Calculations on gaseous Ta(NtBu)H2⁺ (singlet, cation of: (tert-butylimido)dihydridotantalum) with ωB97X-D3(BJ) yield a Hirshfeld charge on the Ta atom of 1.06 e, a Hirshfeld charge on the tert-butylimido ligand of 0.08 e and a Hirshfeld charge on each lone H on the central Ta of -0.07 e.
Calculations on gaseous TaI2⁺ (triplet, cation of: tantalum diiodide) with ωB97X-D3(BJ) yield a Hirshfeld charge on the Ta atom of 0.67 e, a Hirshfeld charge on each I atom of 0.17 e, a Hirshfeld spin population on the Ta atom of 1.94 and a Hirshfeld spin population on each I atom of 0.03.
Calculations on gaseous Ta(NtBu)(NH2)3⁺ (doublet, cation of: triamido(tert-butylimido)tantalum) with ωB97X-D3(BJ) yield a Hirshfeld charge on the Ta atom of 0.88 e, a Hirshfeld charge on the tert-butylimido ligand of 0.12 e, a least positive Hirshfeld charge on one amido ligand of 0.00 e, a most positive Hirshfeld charge on one amido ligand of 0.01 e, a Hirshfeld spin population on the Ta atom of 0.04 and a Hirshfeld spin population on the tert-butylimido ligand of 0.84.
With ωB97X-D3(BJ), we obtain for gaseous TaMe5 (name: pentamethyltantalum) a Hirshfeld charge on the Ta atom of 0.73 e, a least positive Hirshfeld charge on one methyl ligand of -0.15 e and a most positive Hirshfeld charge on one methyl ligand of -0.12 e.
Calculations on gaseous TaOF3⁺ (doublet, cation of: trifluorooxotantalum) with ωB97X-D3(BJ) yield a Hirshfeld charge on the Ta atom of 1.34 e, a Hirshfeld charge on the O atom of -0.05 e, a Hirshfeld charge on each F atom of -0.10 e, a Hirshfeld spin population on the Ta atom of 0.06, a Hirshfeld spin population on the O atom of 0.91 and a Hirshfeld spin population on each F atom of 0.00.
With ωB97X-D3(BJ), we obtain for gaseous Ta(CF3)F4⁻ (doublet, anion of: tetrafluoro(trifluoromethyl)tantalum) a Hirshfeld charge on the Ta atom of 0.59 e, a Hirshfeld charge on the trifluoromethyl ligand of -0.38 e, a Hirshfeld charge on each lone F on the central Ta of -0.30 e, a Hirshfeld spin population on the Ta atom of 0.81, a Hirshfeld spin population on the trifluoromethyl ligand of 0.08 and a Hirshfeld spin population on each lone F on the central Ta of 0.04.
Calculations on gaseous Ta(allyl)Cl4⁻ (doublet, anion of: (allyl)tetrachlorotantalum) with ωB97X-D3(BJ) yield a Hirshfeld charge on the Ta atom of 0.43 e, a Hirshfeld charge on the allyl ligand of -0.24 e, a least positive Hirshfeld charge on one Cl atom of -0.33 e, a most positive Hirshfeld charge on one Cl atom of -0.28 e, a Hirshfeld spin population on the Ta atom of 0.69 and a Hirshfeld spin population on the allyl ligand of 0.16.
With ωB97X-D3(BJ), we obtain for gaseous Ta(iPr)F4⁺ (doublet, cation of: tetrafluoro(isopropyl)tantalum) a Hirshfeld charge on the Ta atom of 1.15 e, a Hirshfeld charge on the isopropyl ligand of 0.38 e, a Hirshfeld charge on each F atom of -0.13 e, a Hirshfeld spin population on the Ta atom of 0.17, a Hirshfeld spin population on the isopropyl ligand of 0.78 and a lowest Hirshfeld spin population on one F atom of 0.01.
Calculations on gaseous TaOF2⁺ (singlet, cation of: difluorooxotantalum) with ωB97X-D3(BJ) yield a Hirshfeld charge on the Ta atom of 1.48 e, a Hirshfeld charge on the O atom of -0.24 e and a Hirshfeld charge on each F atom of -0.12 e.
With ωB97X-D3(BJ), we obtain for gaseous Ta(OH)⁺ (quartet, cation of: hydroxotantalum) (remark: a ground state's spin is unsure) a Hirshfeld charge on the Ta atom of 0.96 e, a Hirshfeld charge on the hydroxo ligand of 0.04 e, a Hirshfeld spin population on the Ta atom of 3.00 and a Hirshfeld spin population on the hydroxo ligand of 0.00.
With ωB97X-D3(BJ), we obtain for gaseous TaO2⁺ (singlet, cation of: tantalum dioxide) a Hirshfeld charge on the Ta atom of 1.54 e and a Hirshfeld charge on each O atom of -0.27 e.
With ωB97X-D3(BJ), we obtain for gaseous TaH2F3⁺ (doublet, rearranged, cation of: trifluorodihydridotantalum) a Hirshfeld charge on the Ta atom of 1.18 e, a least positive Hirshfeld charge on one H atom of 0.08 e, a most positive Hirshfeld charge on one H atom of 0.10 e, a Hirshfeld charge on each F atom of -0.11 e, a Hirshfeld spin population on the Ta atom of 0.91 and a lowest Hirshfeld spin population on one H atom of 0.02.
With ωB97X-D3(BJ), we obtain for gaseous TaI⁺ (quartet, cation of: tantalum monoiodide) a Hirshfeld charge on the Ta atom of 0.81 e, a Hirshfeld charge on the I atom of 0.19 e, a Hirshfeld spin population on the Ta atom of 2.98 and a Hirshfeld spin population on the I atom of 0.02.
With ωB97X-D3(BJ), we obtain for gaseous TaO2Cl⁻ (doublet, anion of: chlorodioxotantalum) a Hirshfeld charge on the Ta atom of 0.39 e, a Hirshfeld charge on each O atom of -0.53 e, a Hirshfeld charge on the Cl atom of -0.33 e, a Hirshfeld spin population on the Ta atom of 0.98, a Hirshfeld spin population on each O atom of 0.00 and a Hirshfeld spin population on the Cl atom of 0.02.
With ωB97X-D3(BJ), we obtain for gaseous TaF5(CO)⁻ (doublet, anion of: carbonylpentafluorotantalum) a Hirshfeld charge on the Ta atom of 0.65 e, a least positive Hirshfeld charge on one F atom of -0.32 e, a most positive Hirshfeld charge on one F atom of -0.27 e, a Hirshfeld charge on the carbonyl ligand of -0.18 e, a Hirshfeld spin population on the Ta atom of 0.37 and a lowest Hirshfeld spin population on one F atom of 0.01.
With ωB97X-D3(BJ), we obtain for gaseous Ta(NtBu)(NEt2)2⁻ (singlet, anion of: (tert-butylimido)bis(diethylamido)tantalum) a Hirshfeld charge on the Ta atom of 0.20 e, a Hirshfeld charge on the tert-butylimido ligand of -0.54 e and a Hirshfeld charge on each diethylamido ligand of -0.33 e.